DFT results

Calculations on B27 TiSi (shear strain of +3.6% between the [001] and [100] directions) with DFT-LDA yield an electronic density of states near the Fermi level (within about 0.2 eV) of 0.326 states/eV per atom.
With GGA-PBEsol, we obtain for TiMoInC in P6_3mc, No. 186 an electronic density of states near the Fermi level (within about 0.2 eV) of 0.406 states/eV per atom.
With GGA-PBEsol, we obtain for NiAs-type ScTe in P6_3/mmc, No. 194 (biaxially strained by -1% in the (10-10) plane) an electronic density of states near the Fermi level (within about 0.2 eV) of 0.777 states/eV per atom, an E_strained − E_unstrained of 2.044 meV/atom and an average in-plane stress (tensile positive) of -1.256 GPa.
Calculations on Sr2RuS4 in I4/mmm, No. 139 (external pressure of 1 GPa) with revTPSS yield an electronic density of states near the Fermi level (within about 0.2 eV) of 0.667 states/eV per atom.